Relaxed structures from a DFT study of Cr on Ga's site in GaAlAs2 (P-4m2)

They can include metastable forms and reference structures, such as a clean host or a free molecule. Learned potentials proposed many of the starting structures, and made any amorphous part.

A periodic cell (Al12As24CrGa11, net moment 3 μB), relaxed in HSE06:
48
Lattice="-4.0142 -8.0284 -5.6691 4.0142 -8.0284 5.6691 -8.0284 4.0142 5.6691" pbc="T T T"
Cr -4.009 -8.02 -5.647
Al -1.995 -10.044 -2.796
Al -6.034 -6.009 -2.798
Al -1.99 -5.999 -2.796
As -1.996 -12.07 -1.42
As -6.026 -8.024 -1.41
As -1.995 -8.021 -1.415
As -6.055 -4.001 -1.4
As -2.015 -3.982 -1.406
Ga -4.007 -8.017 0
Ga -8.097 -4.011 -0.009
Ga -4.03 -4.005 0.013
Ga -0.004 -3.958 0.003
As 0.004 -10.064 1.4
As -3.998 -10.031 1.402
As -8.046 -6.018 1.419
As -4.016 -6.017 1.428
As -0.003 -5.998 1.406
As -8.045 -2.003 1.413
As -4.01 -1.997 1.428
As 0.005 -14.059 1.507
As 0.001 -1.987 1.5
Al -6.017 -10.036 2.787
Al -1.998 -10.046 2.828
Al -6.033 -6.025 2.828
Al -2.001 -6.023 2.833
Al -6.033 -2 2.823
Al -2.019 -2.014 2.87
As -6.071 -12.046 4.171
As -6.019 -8.048 4.223
As -1.973 -8.039 4.232
As 2.061 -8.033 4.179
As -6.03 -4.013 4.23
As -6.036 0.013 4.23
As -2.01 -4.029 4.257
Ga -4 -8.041 5.639
Ga 0.062 -8.039 5.644
Ga -8.017 -8.084 5.664
Ga -8.022 -4.012 5.673
Ga -4.025 -4.026 5.658
Ga 0.01 -4.024 5.67
Ga -4.03 0.009 5.66
As -4.014 -6.042 7.061
As 0.021 -6.039 7.076
As -4.017 -2.006 7.059
Al -6.016 -6.033 8.467
Al -2.001 -6.032 8.457
Al -6.016 -2.002 8.469

A periodic cell (Al12As24CrGa11, charge -1, net moment 4 μB), relaxed in HSE06:
48
Lattice="-4.0142 -8.0284 -5.6691 4.0142 -8.0284 5.6691 -8.0284 4.0142 5.6691" pbc="T T T"
Al -2.001 -10.059 -2.81
Al -6.017 -5.999 -2.821
Al -2.011 -5.991 -2.817
As -1.997 -12.075 -1.423
As -6.027 -8.023 -1.424
As -1.994 -8.021 -1.437
As -6.007 -3.996 -1.408
As -1.981 -3.98 -1.417
Ga -0.011 -12.112 0.023
Ga -4.003 -8.015 -0.018
Ga -0.005 -8.028 0
Ga -8.03 -4.008 -0.021
Ga -3.993 -3.998 -0.002
Ga 0.01 -3.948 0.024
As -0.005 -10.059 1.389
As -4.001 -10.023 1.392
As -8.032 -6.018 1.422
As -4.018 -6.014 1.418
As -0.017 -6 1.389
As -8.037 -2.005 1.423
As -4.006 -1.997 1.425
As -0.001 -14.076 1.49
As 0.02 -1.983 1.49
Al -5.996 -10.067 2.817
Al -2.001 -10.038 2.823
Al 1.983 -10.015 2.818
Al -6.028 -6.034 2.836
Al -2.01 -6.023 2.83
Al 1.976 -6.039 2.811
Al -6.023 -1.996 2.829
Al -1.992 -2.015 2.847
As -5.967 -12.054 4.199
As -6.041 -8.053 4.235
As -2.039 -8.034 4.236
As 1.955 -8.023 4.189
As -6.026 -4.014 4.235
As -6.019 0.014 4.24
As -2.023 -4.026 4.254
Ga 0.001 -8.041 5.619
Ga -4.038 -8.03 5.665
Ga -4.025 -4.028 5.679
Ga 0.005 -4.024 5.663
Ga -4.015 -0.003 5.676
As -4.015 -6.031 7.1
As 0.022 -6.047 7.061
As -4.017 -2.016 7.093
Al -1.97 -6.007 8.48
Cr -4.02 -4.014 11.319

A periodic cell (Al12As24CrGa11, charge -2, net moment 5 μB), relaxed in HSE06:
48
Lattice="-4.0142 -8.0284 -5.6691 4.0142 -8.0284 5.6691 -8.0284 4.0142 5.6691" pbc="T T T"
Al -5.98 -5.988 -2.854
Al -2.038 -10.075 -2.835
Al -2.035 -5.972 -2.828
As -1.997 -8.022 -1.463
As -1.997 -12.079 -1.425
As -6.019 -8.022 -1.449
As -6.004 -3.998 -1.408
As -1.967 -3.979 -1.41
Ga -0.024 -12.08 0.044
Ga -8.019 -8.033 -0.003
Ga -3.999 -8.017 -0.034
Ga -0.016 -8.026 -0.008
Ga -8.035 -3.998 -0.031
Ga -3.984 -3.991 -0.011
Ga 0.009 -3.982 0.05
As -4.006 -10.018 1.388
As -0.014 -10.034 1.386
As -8.039 -6.016 1.417
As -4.019 -6.013 1.41
As -0.014 -6.027 1.399
As -8.043 -2.002 1.43
As -4.003 -1.998 1.427
As 0.018 -14.023 1.458
As 0.008 -2.037 1.459
Al -5.993 -10.068 2.837
Al -2.006 -10.035 2.823
Al 1.969 -10.004 2.837
Al 1.975 -6.072 2.84
Al -6.032 -6.034 2.831
Al -2.012 -6.029 2.833
Al -6.02 -1.991 2.827
Al -1.968 -2.032 2.828
As -5.969 -12.04 4.209
As -6.052 -8.041 4.243
As -2.047 -8.035 4.244
As 1.979 -8.043 4.211
As -6.025 -4.013 4.235
As -6.022 0.012 4.245
As -2.033 -4.03 4.261
Ga 0.017 -8.041 5.608
Cr -8.016 -12.043 5.659
Ga -4.047 -8.025 5.672
Ga -4.028 -4.033 5.697
Ga 0.007 -4.031 5.663
As 0.023 -6.053 7.066
As -4.02 -6.035 7.12
As -4.016 -2.011 7.102
Al -1.965 -5.988 8.505

A periodic cell (Al12As24CrGa11, charge +3), relaxed in HSE06 with forces of up to 0.10 eV/Å left:
48
Lattice="-4.0142 -8.0284 -5.6691 4.0142 -8.0284 5.6691 -8.0284 4.0142 5.6691" pbc="T T T"
Cr -4.024 -8.011 -5.624
Al -6.052 -6.064 -2.834
As -6.039 -4.031 -1.463
As -2.037 -12.012 -1.423
As -6.007 -8.04 -1.414
As -2.022 -8.029 -1.391
As -2.05 -4.02 -1.435
Ga -4.034 -12.018 0.001
Ga -4.029 -8.036 0.03
Ga -4.049 -4.048 0.002
Ga -7.986 -4.042 0.052
As 0.005 -14.082 1.317
As -0.002 -1.93 1.293
As -4.032 -10.054 1.448
As -8.026 -6.058 1.416
As -4.015 -6.031 1.424
As -8.016 -2.001 1.401
As -4.02 -2.031 1.403
As 0.008 -10.016 1.459
As 0.011 -6.027 1.455
Al -6.053 -9.997 2.823
Al -2.02 -10.037 2.834
Al -10.003 -5.981 2.829
Al -6.011 -6.014 2.822
Al -2.015 -6.006 2.828
Al -9.995 -2.049 2.826
Al -6.019 -2.037 2.827
Al -2.046 -1.986 2.832
As -5.981 -8.022 4.241
As -1.974 -8.021 4.219
As -6.019 -4.027 4.243
As -1.984 -4 4.212
As -6.004 -0.019 4.241
As -6.187 -12.06 4.37
As 2.131 -8.017 4.381
Ga -8.008 -7.936 5.581
Ga -3.997 -4 5.624
Ga -8.027 -0.085 5.581
Ga -3.977 -8.024 5.659
Ga -0.063 -8.023 5.748
Ga -8.006 -4.007 5.657
Ga -4.004 -0.022 5.661
As -4.003 -5.998 7.054
As -0.019 -5.982 7.105
As -4.012 -2.034 7.075
Al -2.042 -6.07 8.486
Al -5.971 -6.048 8.48
Al -5.98 -1.947 8.493

A periodic cell (Al12As24CrGa11, charge -3), relaxed in HSE06 with forces of up to 0.10 eV/Å left:
48
Lattice="-4.0142 -8.0284 -5.6691 4.0142 -8.0284 5.6691 -8.0284 4.0142 5.6691" pbc="T T T"
Cr -3.997 -8.03 -5.646
Al -5.978 -6.029 -2.852
Al -2.044 -10.044 -2.832
Al -2.048 -6.005 -2.829
As -2 -12.085 -1.448
As -5.998 -8.019 -1.428
As -2.011 -8.023 -1.439
As -6.034 -4.003 -1.435
As -1.999 -3.971 -1.44
Ga 0.003 -12.108 0.03
Ga -8.004 -8.025 0.011
Ga -3.987 -8.014 0.031
Ga -0.017 -8.032 0.005
Ga -8.08 -3.998 -0.022
Ga -4.018 -3.977 -0.014
Ga 0.004 -3.955 0.035
As 0.006 -14.121 1.412
As -4.017 -10.056 1.398
As 0 -10.047 1.384
As -8.046 -6 1.425
As -4.02 -5.981 1.411
As -0.01 -6.017 1.387
As -8.048 -2.018 1.436
As -4.013 -1.999 1.426
As 0.003 -1.942 1.415
Al -6.016 -10.089 2.828
Al -1.999 -10.025 2.822
Al 1.993 -9.965 2.836
Al 1.987 -6.099 2.835
Al -6.028 -6.035 2.827
Al -2.005 -6.043 2.828
Al -6.025 -1.991 2.832
Al -1.969 -1.988 2.821
As -6.018 -8.051 4.223
As -1.983 -8.038 4.246
As -6.045 -4.017 4.226
As -2.021 -4.025 4.221
As -6.014 0.017 4.236
As -6.078 -12.043 4.266
As 2.076 -8.033 4.287
Ga -4.001 -8.035 5.672
Ga 0.076 -8.032 5.663
Ga -4.033 -4.033 5.654
Ga -0.003 -4.046 5.662
As -4.024 -6.014 7.084
As 0.006 -6.036 7.091
As -4.027 -2.03 7.076
Al -1.999 -5.977 8.506

A periodic cell (Al12As24CrGa11, charge +3, net moment 2 μB), relaxed in HSE06:
48
Lattice="-4.0142 -8.0284 -5.6691 4.0142 -8.0284 5.6691 -8.0284 4.0142 5.6691" pbc="T T T"
Cr -4.014 -8.014 -5.656
Al -6.042 -6.033 -2.845
As -2.018 -12.014 -1.416
As -6.018 -8.033 -1.413
As -1.999 -8.032 -1.406
As -6.025 -4.031 -1.425
As -2.017 -4.037 -1.43
Ga -4.006 -8.038 -0.026
Ga -8.019 -4.019 -0.007
Ga -4.015 -4.023 -0.03
As -0.009 -14.032 1.407
As -8.022 -6.03 1.421
As -4.006 -6.023 1.441
As 0.01 -6.025 1.446
As -8.028 -2.017 1.418
As -4.024 -2.022 1.425
As -0.005 -2.014 1.389
As -4.009 -10.033 1.45
As 0.01 -10.027 1.453
Al -6.029 -10.022 2.826
Al -1.997 -10.034 2.832
Al -10.024 -6.008 2.808
Al -6.016 -6.021 2.815
Al -1.997 -6.023 2.826
Al -10.022 -2.027 2.812
Al -6.026 -2.019 2.811
Al -2.024 -2 2.809
As -6.02 -0.02 4.239
As -6.039 -12.046 4.257
As -6.011 -8.016 4.251
As -2.002 -8.029 4.258
As 2.021 -8.027 4.283
As -6.03 -4.014 4.257
As -2.005 -3.994 4.253
Ga -8.019 -7.985 5.634
Ga -4.018 -4.014 5.633
Ga -0.002 -4.009 5.65
Ga -8.025 -0.038 5.626
Ga -4.017 -0.013 5.633
Ga -4.007 -8.022 5.652
Ga -0.02 -8.019 5.691
Ga -8.019 -4.017 5.672
As -4.017 -6.016 7.089
As -0.016 -6.006 7.112
As -4.015 -2.001 7.097
Al -6.001 -6.034 8.499
Al -2.029 -6.039 8.497
Al -6.005 -1.989 8.501

A periodic cell (Al12As24CrGa11, charge -3, net moment 4 μB), relaxed in HSE06:
48
Lattice="-4.0142 -8.0284 -5.6691 4.0142 -8.0284 5.6691 -8.0284 4.0142 5.6691" pbc="T T T"
Al -2.043 -10.073 -2.836
Al -5.983 -6.002 -2.842
Al -2.04 -5.976 -2.828
As -2.014 -8.024 -1.457
As -1.985 -12.079 -1.433
As -6.027 -8.024 -1.434
As -5.981 -3.992 -1.421
As -1.957 -3.982 -1.418
Ga -3.989 -12.066 0.002
Ga -8.009 -8.028 0.031
Ga -4.011 -8.013 -0.014
Ga -0.032 -8.031 -0.011
Ga -8.021 -3.999 -0.04
Ga -3.962 -3.988 0.006
Ga 0 -12.088 0.058
Ga 0.031 -3.973 0.068
As -4.009 -10.016 1.377
As -0.023 -10.028 1.389
As -8.041 -6 1.421
As -4.027 -6.02 1.409
As -0.026 -6.038 1.394
As -8.04 -2.02 1.435
As -4.01 -1.986 1.426
As 0.006 -14.058 1.45
As -0.002 -1.998 1.451
Al -5.989 -10.051 2.826
Al -2.015 -10.02 2.822
Al 1.967 -10.01 2.829
Al 1.966 -6.067 2.834
Al -6.033 -6.048 2.832
Al -2.019 -6.041 2.83
Al -6.019 -1.976 2.834
Al -1.975 -2.019 2.834
As -5.954 -12.039 4.184
As -6.033 -8.043 4.247
As -2.054 -8.033 4.248
As 1.949 -8.043 4.202
As -6.033 -4.014 4.228
As -2.02 -4.033 4.248
As -6.007 0.014 4.257
Ga -0.001 -8.04 5.626
Ga -4.035 -8.034 5.7
Ga -4.024 -4.028 5.684
As 0.021 -6.058 7.069
As -4.021 -6.023 7.109
As -4.022 -2.02 7.102
Al -1.966 -6.005 8.501
Cr -4.004 -4.012 11.274

A periodic cell (Al12As24CrGa11, charge +1, net moment 2 μB), relaxed in DD-RSH-CAM with forces of up to 0.11 eV/Å left:
48
Lattice="-4.0142 -8.0284 -5.6691 4.0142 -8.0284 5.6691 -8.0284 4.0142 5.6691" pbc="T T T"
Cr -4.004 -8.022 -5.592
Al -6.054 -6.025 -2.826
As -2.024 -12.045 -1.435
As -6.016 -8.031 -1.431
As -2.011 -8.029 -1.434
As -6.03 -4.012 -1.43
As -2.024 -4.011 -1.446
Ga -4.013 -8.029 0.003
Ga -8.03 -4.025 0.013
Ga -4.021 -4.019 -0.002
As -0.013 -13.965 1.435
As -4.015 -10.037 1.432
As 0.002 -10.02 1.441
As -8.019 -6.029 1.431
As -4.006 -6.021 1.419
As 0.007 -6.038 1.441
As -0.005 -2.092 1.418
As -8.022 -2.005 1.414
As -4.019 -2.01 1.418
Al -6.033 -10.027 2.824
Al -2.011 -10.037 2.836
Al -10.023 -6.017 2.828
Al -6.006 -6.017 2.828
Al -2.008 -6.02 2.834
Al -10.017 -2.015 2.824
Al -6.021 -2.021 2.824
Al -2.027 -2.006 2.835
As -6.006 -8.027 4.224
As -1.997 -8.03 4.235
As -6.017 -4.017 4.233
As -2.007 -4.015 4.233
As -6.009 -0.01 4.219
As -6.048 -12.041 4.254
As 2.045 -8.025 4.271
Ga -8.022 -7.969 5.61
Ga -8.022 -4.013 5.649
Ga -8.026 -0.064 5.606
Ga -4.004 -8.028 5.66
Ga -0.003 -8.029 5.679
Ga -4.013 -4.014 5.661
Ga -0.011 -4.004 5.67
Ga -4.012 0.004 5.662
As -4.014 -6.023 7.085
As -0.016 -6.012 7.092
As -4.013 -2.007 7.079
Al -6.005 -6.021 8.496
Al -2.025 -6.03 8.498
Al -6 -2.001 8.497

A periodic cell (Al12As24CrGa11, net moment 3 μB), relaxed in DD-RSH-CAM:
48
Lattice="-4.0142 -8.0284 -5.6691 4.0142 -8.0284 5.6691 -8.0284 4.0142 5.6691" pbc="T T T"
Cr -4.003 -8.021 -5.637
Al -1.988 -10.047 -2.791
Al -6.047 -6.005 -2.791
Al -1.978 -5.997 -2.794
As -2.001 -12.077 -1.429
As -6.026 -8.023 -1.411
As -1.995 -8.021 -1.42
As -6.047 -3.995 -1.401
As -2.016 -3.976 -1.416
Ga -4.006 -8.016 0
Ga -8.094 -4.014 -0.02
Ga -4.026 -4.001 0.014
As 0 -10.063 1.402
As -3.993 -10.03 1.404
As -8.043 -6.016 1.424
As -4.018 -6.015 1.43
As -0.008 -5.999 1.411
As -8.041 -2.005 1.411
As -4.013 -1.994 1.434
As 0.001 -14.028 1.537
As -0.004 -2.019 1.529
Al -6.01 -10.041 2.783
Al -1.998 -10.044 2.828
Al -6.032 -6.024 2.828
Al -2.006 -6.025 2.834
Al -6.035 -2.002 2.823
Al -2.03 -2.017 2.881
As -6.058 -12.042 4.162
As -6.02 -8.05 4.212
As -1.98 -8.039 4.229
As 2.055 -8.032 4.176
As -6.024 -4.013 4.226
As -6.034 0.016 4.218
As -2.013 -4.035 4.256
Ga -4.005 -8.04 5.635
Ga 0.06 -8.043 5.63
Ga -8.018 -8.079 5.653
Ga -8.02 -4.011 5.668
Ga -4.025 -4.028 5.666
Ga 0.009 -4.024 5.67
Ga -8.03 0.049 5.661
Ga -4.033 0.012 5.66
As -4.012 -6.047 7.072
As 0.022 -6.046 7.07
As -4.016 -2.003 7.065
Al -6.021 -6.024 8.466
Al -1.992 -6.024 8.456
Al -6.02 -2.011 8.466

A periodic cell (Al12As24CrGa11, charge -1, net moment 4 μB), relaxed in DD-RSH-CAM:
48
Lattice="-4.0142 -8.0284 -5.6691 4.0142 -8.0284 5.6691 -8.0284 4.0142 5.6691" pbc="T T T"
Al -2.003 -10.064 -2.805
Al -6.018 -5.994 -2.815
Al -2.009 -5.984 -2.811
As -1.99 -12.077 -1.422
As -6.027 -8.023 -1.429
As -1.995 -8.021 -1.445
As -6.011 -3.992 -1.409
As -1.976 -3.977 -1.416
Ga -0.008 -12.107 0.032
Ga -4.002 -8.016 -0.021
Ga -0.006 -8.026 -0.005
Ga -8.028 -4.01 -0.015
Ga -3.992 -3.996 -0.002
Ga 0.012 -3.957 0.032
As -0.01 -10.051 1.387
As -3.997 -10.023 1.396
As -8.033 -6.021 1.433
As -4.018 -6.013 1.419
As -0.021 -6.007 1.395
As -8.039 -2.003 1.428
As -4.005 -2 1.435
As 0 -14.06 1.508
As 0.019 -2.001 1.504
Al -5.994 -10.059 2.81
Al -1.999 -10.037 2.823
Al 1.975 -10.022 2.812
Al -6.025 -6.032 2.836
Al -2.012 -6.024 2.83
Al 1.974 -6.032 2.805
Al -6.024 -1.997 2.83
Al -1.991 -2.021 2.852
As -5.947 -12.054 4.173
As -6.044 -8.051 4.23
As -2.038 -8.034 4.231
As 1.936 -8.023 4.162
As -6.023 -4.014 4.231
As -6.023 0.012 4.235
As -2.028 -4.03 4.253
Ga -0.003 -8.044 5.621
Ga -4.039 -8.029 5.663
Ga -4.026 -4.03 5.683
Ga 0.007 -4.022 5.66
Ga -4.017 0 5.674
As -4.017 -6.036 7.109
As 0.027 -6.046 7.061
As -4.018 -2.012 7.095
Al -1.965 -6.015 8.473
Cr -4.019 -4.013 11.316

A periodic cell (Al12As24CrGa11, charge -2, net moment 5 μB), relaxed in DD-RSH-CAM:
48
Lattice="-4.0142 -8.0284 -5.6691 4.0142 -8.0284 5.6691 -8.0284 4.0142 5.6691" pbc="T T T"
Al -2.039 -10.079 -2.83
Al -5.983 -5.985 -2.849
Al -2.033 -5.968 -2.823
As -6.018 -8.021 -1.454
As -1.998 -8.022 -1.471
As -1.993 -12.083 -1.428
As -6.008 -3.996 -1.409
As -1.962 -3.975 -1.413
Ga -0.023 -12.084 0.048
Ga -8.02 -8.029 -0.005
Ga -3.997 -8.017 -0.036
Ga -0.016 -8.024 -0.012
Ga -8.037 -4 -0.028
Ga -3.983 -3.989 -0.013
Ga 0.011 -3.982 0.052
As -4.003 -10.017 1.392
As -0.016 -10.032 1.385
As -8.04 -6.017 1.427
As -4.019 -6.011 1.411
As -0.018 -6.028 1.404
As -8.044 -2 1.434
As -4.002 -2 1.435
As 0.018 -14.02 1.475
As 0.007 -2.042 1.473
Al -5.992 -10.066 2.831
Al -2.004 -10.035 2.824
Al 1.963 -10.005 2.832
Al 1.973 -6.07 2.835
Al -6.03 -6.033 2.831
Al -2.015 -6.03 2.833
Al -6.022 -1.992 2.827
Al -1.969 -2.035 2.834
As -5.962 -12.039 4.194
As -6.056 -8.041 4.236
As -2.046 -8.035 4.24
As 1.974 -8.043 4.196
As -6.021 -4.013 4.23
As -6.024 0.013 4.237
As -2.038 -4.033 4.26
Ga 0.019 -8.045 5.607
Cr -8.015 -12.043 5.659
Ga -4.049 -8.024 5.67
Ga -4.029 -4.036 5.702
Ga 0.007 -4.029 5.661
As 0.026 -6.053 7.065
As -4.02 -6.04 7.13
As -4.017 -2.007 7.105
Al -1.959 -5.989 8.5

A periodic cell (Al12As24CrGa11, charge +3), relaxed in DD-RSH-CAM:
48
Lattice="-4.0142 -8.0284 -5.6691 4.0142 -8.0284 5.6691 -8.0284 4.0142 5.6691" pbc="T T T"
Al -6.034 -6.046 -2.861
As -2.018 -12.009 -1.415
As -6.014 -8.036 -1.421
As -2.003 -8.029 -1.413
As -6.023 -4.044 -1.441
As -2.019 -4.034 -1.441
Ga -4.007 -8.042 -0.02
Ga -8.017 -4.029 -0.018
Ga -4.017 -4.03 -0.036
As 0.01 -1.956 1.341
As -0.017 -14.094 1.357
As -8.026 -6.035 1.428
As -8.033 -2.025 1.415
As -4.017 -2.027 1.427
As -4.014 -10.035 1.471
As 0.016 -10.028 1.462
As -4.006 -6.024 1.455
As 0.014 -6.022 1.454
Al -6.033 -10.042 2.85
Al -1.993 -10.037 2.834
Al -10.034 -6.007 2.803
Al -6.019 -6.028 2.819
Al -1.991 -6.021 2.828
Al -10.036 -2.029 2.798
Al -6.026 -2.016 2.806
Al -2.001 -1.994 2.788
As -6.005 -8.026 4.249
As -2.003 -8.032 4.25
As -6.027 -4.012 4.249
As -2.003 -3.985 4.239
As -6.021 -0.02 4.239
As -6.085 -12.055 4.309
As 2.047 -8.009 4.319
Ga -8.015 -7.993 5.638
Ga -4.014 -4.005 5.63
Ga -8.029 -0.032 5.632
Ga -4.013 -0.019 5.631
Ga -4.003 -8.016 5.657
Ga -0.026 -8.015 5.693
Cr 3.995 -8.012 5.659
Ga -8.018 -4.016 5.672
Ga -0.007 -3.999 5.651
As -4.014 -6.007 7.101
As -0.021 -6.001 7.119
As -4.011 -2.004 7.115
Al -5.998 -6.014 8.51
Al -2.031 -6.028 8.511
Al -6.003 -1.986 8.511

A periodic cell (Al12As24CrGa11, charge -3), relaxed in DD-RSH-CAM:
48
Lattice="-4.0142 -8.0284 -5.6691 4.0142 -8.0284 5.6691 -8.0284 4.0142 5.6691" pbc="T T T"
Cr -4.023 -8.027 -5.648
Al -2.028 -10.041 -2.825
Al -5.99 -6.018 -2.844
Al -2.033 -6.001 -2.823
As -1.993 -12.078 -1.45
As -5.993 -8.018 -1.441
As -2.006 -8.019 -1.448
As -6.031 -3.999 -1.427
As -1.983 -3.975 -1.438
Ga 0.012 -12.091 0.029
Ga -7.984 -8.028 0.022
Ga -3.98 -8.012 0.026
Ga -0.021 -8.032 0.01
Ga -8.074 -3.999 -0.016
Ga -4.008 -3.984 -0.012
Ga 0.019 -3.968 0.034
As 0.008 -14.07 1.442
As -4.015 -10.052 1.388
As -0.014 -10.045 1.391
As -8.041 -5.996 1.422
As -4.023 -5.987 1.413
As -0.019 -6.018 1.389
As -8.044 -2.025 1.435
As -4.017 -2.003 1.429
As 0.007 -1.987 1.443
Al -6.003 -10.076 2.826
Al -2.01 -10.023 2.824
Al 1.986 -9.986 2.822
Al 1.979 -6.08 2.823
Al -6.028 -6.036 2.829
Al -2.011 -6.045 2.83
Al -6.025 -1.993 2.836
Al -1.977 -1.994 2.826
As -6.039 -12.046 4.234
As -6.01 -8.049 4.223
As -1.998 -8.038 4.24
As 2.006 -8.035 4.23
As -6.052 -4.018 4.22
As -2.031 -4.025 4.221
As -6 0.012 4.238
Ga -3.992 -8.033 5.687
Ga 0.05 -8.037 5.669
Ga -4.047 -4.031 5.662
Ga -0.005 -4.043 5.655
As -4.018 -6.01 7.094
As 0.006 -6.038 7.083
As -4.023 -2.035 7.087
Al -1.987 -5.995 8.505

A periodic cell (Al12As24CrGa11, charge -3, net moment 4 μB), relaxed in DD-RSH-CAM:
48
Lattice="-4.0142 -8.0284 -5.6691 4.0142 -8.0284 5.6691 -8.0284 4.0142 5.6691" pbc="T T T"
Al -2.035 -10.072 -2.829
Al -5.986 -5.995 -2.843
Al -2.031 -5.968 -2.821
As -2.007 -8.019 -1.47
As -1.991 -12.082 -1.434
As -6.003 -8.02 -1.45
As -6.011 -3.991 -1.421
As -1.962 -3.975 -1.411
Ga -0.005 -12.092 0.046
Ga -7.985 -8.032 0.025
Ga -3.992 -8.012 -0.013
Ga -0.03 -8.028 -0.006
Ga -8.052 -3.995 -0.035
Ga -3.988 -3.988 -0.008
Ga 0.029 -3.967 0.057
As -4.01 -10.024 1.378
As -0.018 -10.038 1.383
As -8.041 -5.998 1.418
As -4.025 -6.008 1.41
As -0.022 -6.025 1.393
As -8.042 -2.016 1.435
As -4.011 -1.997 1.426
As 0.015 -14.027 1.48
As 0.001 -2.028 1.484
Al -5.99 -10.056 2.826
Al -2.012 -10.022 2.818
Al 1.968 -10.008 2.827
Al 1.969 -6.072 2.831
Al -6.033 -6.043 2.831
Al -2.017 -6.045 2.832
Al -6.02 -1.979 2.833
Al -1.981 -2.023 2.838
As -5.969 -12.04 4.174
As -6.032 -8.043 4.243
As -2.037 -8.039 4.243
As 1.962 -8.046 4.186
As -6.04 -4.014 4.219
As -2.041 -4.036 4.244
As -5.998 0.014 4.255
Ga 0.024 -8.042 5.623
Ga -4.022 -8.03 5.693
Ga -4.044 -4.035 5.688
Ga 0.004 -4.039 5.66
As 0.02 -6.053 7.068
As -4.021 -6.025 7.115
As -4.02 -2.027 7.101
Al -1.965 -6.003 8.501
Cr -4.008 -4.013 11.323

A periodic cell (Al12As24CrGa11, charge +3, net moment 2 μB), relaxed in DD-RSH-CAM:
48
Lattice="-4.0142 -8.0284 -5.6691 4.0142 -8.0284 5.6691 -8.0284 4.0142 5.6691" pbc="T T T"
Cr -3.994 -7.999 -5.624
Al -6.057 -6.025 -2.837
As -2.02 -12.031 -1.423
As -6.018 -8.032 -1.424
As -2 -8.034 -1.423
As -6.023 -4.022 -1.422
As -2.011 -4.024 -1.43
Ga -4.004 -8.033 -0.032
Ga -8.027 -4.015 -0.015
Ga -4.009 -4.025 -0.028
As -4.011 -10.025 1.449
As -8.028 -6.028 1.422
As -4.007 -6.022 1.445
As 0.008 -6.029 1.447
As -0.008 -2.057 1.422
As -8.03 -2.013 1.424
As -4.019 -2.016 1.42
As -0.01 -13.963 1.466
As 0.007 -10.026 1.454
Al -6.029 -10.026 2.822
Al -2.001 -10.033 2.831
Al -10.026 -6.02 2.811
Al -6.019 -6.023 2.812
Al -1.998 -6.025 2.827
Al -10.014 -2.019 2.824
Al -6.02 -2.018 2.804
Al -2.028 -2.005 2.813
As -6.012 -12.051 4.225
As -6.015 -8.021 4.242
As -6.031 -4.012 4.247
As -6.019 -0.017 4.232
As -2.009 -8.03 4.254
As 2.032 -8.034 4.272
As -2.012 -3.998 4.252
Ga -8.024 -7.98 5.624
Ga -4.023 -4.022 5.64
Ga -8.021 -0.042 5.625
Ga -4.015 -0.015 5.635
Ga -4.012 -8.021 5.652
Ga -0.001 -8.026 5.659
Ga -8.023 -4.019 5.666
Ga -0.004 -4.007 5.652
As -4.024 -6.021 7.102
As -0.016 -6.018 7.101
As -4.02 -2.003 7.106
Al -6.009 -6.025 8.502
Al -2.025 -6.041 8.487
Al -6.013 -2.013 8.505

A periodic cell (Al12As24CrGa11, charge -3, net moment 4 μB), relaxed in DD-RSH-CAM:
48
Lattice="-4.0142 -8.0284 -5.6691 4.0142 -8.0284 5.6691 -8.0284 4.0142 5.6691" pbc="T T T"
Al -2.042 -10.078 -2.831
Al -5.985 -5.997 -2.836
Al -2.036 -5.971 -2.823
As -2.015 -8.024 -1.467
As -1.981 -12.082 -1.434
As -6.028 -8.024 -1.44
As -5.985 -3.99 -1.42
As -1.952 -3.978 -1.419
Ga -3.989 -12.064 0.001
Ga -8.01 -8.024 0.029
Ga -4.011 -8.012 -0.019
Ga -0.032 -8.029 -0.016
Ga -8.023 -4 -0.037
Ga -3.962 -3.987 0.006
Ga 0.002 -12.09 0.061
Ga 0.034 -3.974 0.07
As -4.005 -10.014 1.381
As -0.026 -10.027 1.388
As -8.04 -6 1.43
As -4.027 -6.019 1.411
As -0.029 -6.039 1.399
As -8.04 -2.018 1.439
As -4.009 -1.987 1.434
As 0.007 -14.052 1.467
As -0.002 -2.006 1.466
Al -5.987 -10.049 2.821
Al -2.013 -10.021 2.824
Al 1.962 -10.013 2.825
Al 1.964 -6.064 2.829
Al -6.031 -6.047 2.833
Al -2.021 -6.039 2.832
Al -6.021 -1.976 2.835
Al -1.975 -2.024 2.841
As -5.944 -12.038 4.168
As -6.036 -8.043 4.24
As -2.055 -8.033 4.242
As 1.94 -8.043 4.185
As -6.031 -4.013 4.222
As -2.024 -4.036 4.25
As -6.008 0.015 4.25
Ga -0.002 -8.044 5.623
Ga -4.037 -8.033 5.698
Ga -4.027 -4.031 5.688
As 0.026 -6.059 7.068
As -4.02 -6.027 7.118
As -4.022 -2.017 7.104
Al -1.96 -6.007 8.496
Cr -4.003 -4.013 11.272
